At the SevenNet-0 (machine-learned potential) level, the (100) face of orthorhombic MgGeN2 (5.5-Å-thick slab) shows a surface energy of 1.5 J/m².
At the LDA level, a (100) film of Al2Cu (about 13 Å thick, with Ru for the outermost Cu) shows a calculated band gap of 0.0 eV.
At the LDA level, the (110) face of Ir1 Nb1 Ta2 (Fm-3m) (9.0-Å-thick slab) shows a work function of 4.9 eV.
At the r²SCAN+D3(BJ)-ATM level, a neutral S interstitial in Mo2SBr2 (Cmcm) (30-atom cell, from the pure elements) shows a formation energy of 1.1 eV.
At the PBE level, a neutral Te interstitial (Te_i) in Cd1 Sn1 Te3 (R3m) (35-site supercell) shows a largest shift of a host atom of 3.184 Å.
At the r2SCAN level, a sheet of hexagonal GaTe (P63/mmc) (2 layers) shows an ionization potential of 5.1 eV. Measurements on GaTe (C2/m) find an ionisation energy of 4.95 eV.
At the r²SCAN+rVV10 level, the neutral Al vacancy (V_Al) (site 4 of 7) in Al7 As1 P6 (Cm) (42-site supercell) (remark: doubtful: the moment doesn't fit the electron count, so bands are partly filled on this k-mesh) shows a calculated widest gap near the Fermi level of 1.144 eV and a calculated gap between filled and empty levels of 0.000 eV.
At the PBEsol level, the (110) face of Nb1 Si4 Ti1 (F222) (6.2-Å-thick slab) shows a mean distance to the nearest neighbour of 2.445 Å, a distance between the film's outermost nuclei of 5.561 Å and a shortest distance between two atoms of 2.377 Å.
According to LDA, a 2D form of Ga1 Se1 (C2/m) (N = 3 layers) has an electron affinity of 4.3 eV. Measurements on Ga1 Se1 (phase not stated) find an electron affinity of 3.35 eV.
At the HSE06@PBE level, ZrSnSe4 (P-3m1) shows a calculated widest gap near the Fermi level of 0.942 eV and a calculated gap between filled and empty levels of 0.942 eV.
At the r2SCAN level, Mg-site vanadium in Hg2 Mg1 S1 Te2 (P3m1) (1/4 substitution) (remark: doubtful: the moment doesn't fit the electron count, so bands are partly filled on this k-mesh) shows a calculated gap between filled and empty levels of 0.000 eV.
At the HSE06 level, Ta-site Nb (Nb_Ta) in a sheet of Ir1 Ta1 Te4 (Nb doping level: 25%) shows an ionization potential of 4.6 eV.